First-principles data

DFT-PBEsol predicts that the band of the O-H stretch of hydrogen-bonded OH bonded to Si (the lower in wavenumber of 2 such; one mode per cell) at the reacting site after the step Mg-O-H* + Hf(NMe2)4 → Mg-O-Hf(NMe2)3* + HNMe2 (earlier: MgCp2 binds at O-H and loses Cp as CpH, then H2O replaces the grafted group's Cp with OH, releasing CpH) on hydroxylated (101) face of α-cristobalite SiO₂ with 4.9 OH nm⁻² present as single silanols (cell area 1.6 nm²) (remark: not checked against measurements; the product may have lower forms; rough, from few k-points) has an infrared intensity per cell, sum of the two in-plane polarizations of 2700 km/mol.

DFT-PBEsol predicts that the band of the bend of GeH bonded to three Si (2 modes per cell) at the reacting site after the step NH3(g) → NH2* + H* (at neighbouring atoms of two dimers in one row (bare Ge and bare Ge)) on adsorbate-free Si(001)-(2x1) (cell area 2.4 nm²) (remark: not checked against measurements; the product may have lower forms) has an infrared intensity per cell for polarization perpendicular to the surface of 0.2 km/mol.